First-principles data

| Formula | Symmetry | Case | Method | Result |
|---|---|---|---|---|
| Ga7N5P2 | I-4m2 | +2% strain applied along the [001] axis | GFN1-xTB (tight binding) | E_strain 1.684 meV/atom; axial stress under uniaxial loading (tensile positive) 1.641 GPa |
| TiNbAl6 | C2/m | - | WC | density of states within about 0.2 eV of the Fermi energy 0.337 states/eV per atom |
| S | C2/m | - | DFT-LDA | calculated minimum direct energy gap 1.145 eV |
| C12H30I4N2 | C2/m | pressure: 6 GPa | HSE06 hybrid DFT | calculated minimum direct energy gap 2.819 eV |
| Co2AgCu2In | P3m1 | - | HSE06 hybrid DFT | density of states within about 0.2 eV of the Fermi energy 0.263 states/eV per atom; spin polarization near the Fermi level -15.78 %; largest atomic spin magnetic moment 1.907 μ_B |
| YbPd2Pt | P4/mmm | biaxially strained by -1.6% in the (001) plane | SevenNet-0 (machine-learned potential) | E_strain 3.363 meV/atom; avg. in-plane stress (+ = tension) -1.997 GPa |
| HfVSb | I4/mmm | - | PET-MAD-S 1.6 (machine-learned potential) | min. optical phonon freq. at Γ (imag. as negative) 57.20 cm⁻¹ |
| VW | Cmmm | - | HSE06 hybrid DFT | density of states within about 0.2 eV of the Fermi energy 0.682 states/eV per atom; average vF 6.219 10⁵ m/s |